Computed values

1. AuLaS2 (space group Pnnm), tellurium replacing sulfur, on 1 of 16 sublattice sites: r2SCAN meta-GGA substitutional energy 1.18 eV
2. AlLiO4Zn2 (space group I-42m), lead replacing aluminum, on 1 of 5 sublattice sites: DFT (PBEsol) substitutional energy 6.38 eV
3. D03 Fe3Ge, gold replacing iron (next to 8 Fe), on 1 of 24 sublattice sites: r2SCAN meta-GGA (remark: doubtful: it includes the strain energy of another functional's geometry) substitutional energy 1.58 eV
4. PtSSe (space group R-3m), V substituting for Pt, 1 in 8: SOGGA11 (remark: doubtful: it includes the strain energy of another functional's geometry) substitutional energy -0.90 eV
5. La2CoCuC (space group P4/mmm), Ag substituting for Cu, 1 in 6: WC (remark: doubtful: it includes the strain energy of another functional's geometry) substitutional energy -0.52 eV
6. BaPd3Ga2 (space group P6/mmm), Si substituting for Ga, 1 in 12: PET-OMAD-S (machine-learned potential) substitutional energy -0.12 eV
7. La9ScSn2 (space group P4/mmm), indium replacing tin, on 1 of 4 sublattice sites: r2SCAN+SOC substitutional energy 0.58 eV
8. Cd2Hg2Se3Te (space group P3m1), phosphorus replacing selenium (next to 1 Cd and 3 Hg), on 1 of 12 sublattice sites: PET-OMat-S (machine-learned potential) substitutional energy 1.12 eV
9. S3Zr2 (space group R-3), scandium replacing zirconium (site 2 of 3), on 1 of 16 sublattice sites: DFT (PBEsol) substitutional energy -0.58 eV
10. Bi2SbSe3 (space group P-3m1), arsenic replacing bismuth (site 2 of 2), on 1 of 12 sublattice sites: BEEF-vdW substitutional energy 0.82 eV
11. Hf3N8Si3 (space group C2), indium replacing silicon (site 2 of 2), on 1 of 6 sublattice sites: DFT (PBEsol) substitutional energy 2.35 eV
12. O2Si (space group Ibam), beryllium replacing silicon (site 2 of 2), on 1 of 12 sublattice sites: HSE06 hybrid DFT substitutional energy 7.25 eV
13. AsNi2 (space group Fm-3m), iron replacing nickel, on 1 of 16 sublattice sites: DFT (PBEsol) substitutional energy 0.20 eV
14. β′-MoO3 (space group P21/c), cobalt replacing molybdenum (site 1 of 2), on 1 of 8 sublattice sites: r2SCAN meta-GGA (remark: doubtful) substitutional energy 8.13 eV
15. SiSn3Zr5 (space group P63/mcm), aluminum replacing silicon, on 1 of 4 sublattice sites: DFT (PBEsol) substitutional energy 1.14 eV
16. Sb3AsS6, I substituting for S (site 4 of 6) in a sheet, 1 in 18: r2SCAN meta-GGA (remark: doubtful: it relaxed to a cell whose proportions differ from the given one's by over 8%) substitutional energy 0.44 eV